First-principles data

According to SevenNet-l3i5 (machine-learned potential), a (001)-oriented Ruddlesden-Popper Sr2TiO4 surface (18.8 Å thick film) has a surface formation energy of 0.65 J m-2.